Au7 Cu3 (No. 12) by DFT-r2SCAN => total magnetic moment per atom 0.0 Bohr magnetons per atom
O3 Sn1 Tl2 (No. 62), (1 0 1) surface by DFT-r2SCAN => surface energy 0.2 J/m2
Ga1 La1 Pd2 (No. 62) by r²SCAN, with independent particles => extinction coefficient k of the film at 193 nm 1.85, n_film(193 nm) 1.31
In2 S4 Te1 (No. 87) by DFT-HSE06 => calculated direct band gap 2.71 eV
In1 Sc1 Te3 (No. 36), start: r²SCAN, carriers: electrons by G0W0@r²SCAN (remark: or more) => maximum eigenvalue of the G0W0 electron effective mass tensor 50 mₑ
ZnFeGaO4 (Imma) by DFT-r2SCAN => site magnetic moment (max.) 3.93 μ_B, net magnetization 0.00 T, lowest energy among non-FM spin configurations, referenced to FM -20 meV per magnetic atom
scandium oxysulphide (No. 194) by DFT-HSE06 => largest principal value of the lattice thermal conductivity tensor at 300 K (HSE06, phonon BTE) 16.40 W/m·K
Al1 C1 N1 Si1 (No. 31) by DFT-HSE06 => calculated bandgap energy 4.0 eV
LiGeNbO5 (Pnma) by r²SCAN+rVV10 => shear modulus 52 GPa, Young's modulus 134 GPa
Ir1 Tb2 Zn1 (No. 11) by DFT-r2SCAN => density 10.76 g/cm³, energy above the lowest-energy combination of other phases 11 meV per atom, DOS at EF 0.68 per eV per atom
CaP2 (I4122), (110) surface by DFT-r2SCAN => surface energy 0.4 J/m2
Mg1 Sc2 Te4 (No. 12), temperature: 300, mass of: Mg, mass: 72.6 by Boltzmann equation in PET-MAD, on a structure that the potential relaxed and DFT didn't, with Mg's mass set to 72.6 => proportion of lattice thermal conductivity due to intermode tunnelling at 300 K (Boltzmann transport, ML interatomic potential, modified mass for one element) 8.83 %, relative contribution of four-phonon processes to the scattering of heat-carrying modes at 300 K, from the Boltzmann transport equation with a machine-learned potential and one element's atomic mass modified 9.7 %, mean free path above which phonons carry half of the heat at 300 K (Boltzmann transport equation, machine-learned potential, altered mass for one element) 13.8 nm, a-axis phonon thermal conductivity κph at T = 300 K (Boltzmann transport, machine-learned force field, one element's mass artificially changed) 0.97 W/m·K, b-axis lattice thermal conductivity κ_lat at 300 K with mass substitution on one element (machine-learned interatomic potential, phonon BTE) 2.03 W/m·K, lattice thermal conductivity along the c axis at 300 K (BTE, machine-learning potential) with the atomic mass of one element changed 1.67 W/m·K
Ca1 Cd4 Te5 (No. 119) by DFT-HSE06 => calculated bandgap energy 1.9 eV
lutetium orthoarsenate (No. 141) by DFT-HSE06 => ε(0) 9
double perovskite Sr₂EuSbO₆ by DFT-r2SCAN => phonon mean free path at which the normalized cumulative κL reaches 0.5 (BTE with r2SCAN, T = 300 K) 30.9 nm, four-phonon contribution to the total scattering rate of heat-carrying phonons at 300 K (BTE, r2SCAN) 9.1 %
Se5 Te1 (No. 5) by AMSET without the carriers' screening of phonons (r²SCAN's bands fitted to HSE06's, with spin-orbit coupling) => electron mobility at 300 K (AMSET) 336 cm² V⁻¹ s⁻¹, AMSET thermopower at n = 10¹⁹ cm⁻³ and T = 300 K -174 μV K⁻¹, AMSET electron mobility along the second-best axis at 300 K 286 cm² V⁻¹ s⁻¹, inverse electron lifetime due to polar phonons in the impurity-free crystal at 300 K 13.4 per ps, fraction of electron scattering due to polar phonons in the pure crystal at 300 K 59 %, electron conductivity σn at 300 K (10¹⁹ electrons/cm³, AMSET) 344 S/cm
Sc6MgNi2 (Immm) by DFT-r2SCAN => shear modulus 20 GPa, Young's modulus 55 GPa
Ga1 Mg2 O6 Sb1 (No. 146), temperature: 300 by Boltzmann equation in the hybrid HSE06 => mean phonon thermal conductivity at 300 K from Boltzmann transport with the HSE06 hybrid functional 11.76 W/m·K, lowest principal lattice thermal conductivity (LTC) at 300 K from an HSE06 phonon BTE calculation 11.26 W/m·K, κL,max/κL,min at 300 K (HSE06, BTE) 1.13, mean ratio of phonon linewidth to phonon frequency at 300 K from the Boltzmann equation with HSE06 force constants 1.27 %, HSE06 BTE fraction of phonon thermal conductivity arising from intermode tunneling at 300 K 2.55 %
Au2 Ca3 Ge3 (No. 63) by DFT-r2SCAN => ΔEf -0.8 eV per atom
YIrSi (Pnma), (201) surface by DFT-r2SCAN => WF 3.6 eV
ScSnO (P4/nmm) by DFT-r2SCAN => ΔEf -2.2 eV per atom
Ni2 Sc5 (No. 15) by DFT-r2SCAN => ΔEf -0.3 eV per atom
Mg1 Ni3 Si2 (No. 194) by DFT-PBEsol => bulk elastic modulus 139 GPa
In1 N4 Nb3 (No. 221) by DFT-r2SCAN => C* value in CIELAB colour space 30, CIE L* 90, a* value -3, CIELAB yellow-blue coordinate b* 29, smallest principal plasma frequency ħω_p 5.46 eV, ratio of the two largest principal plasma energies (smaller/larger) 1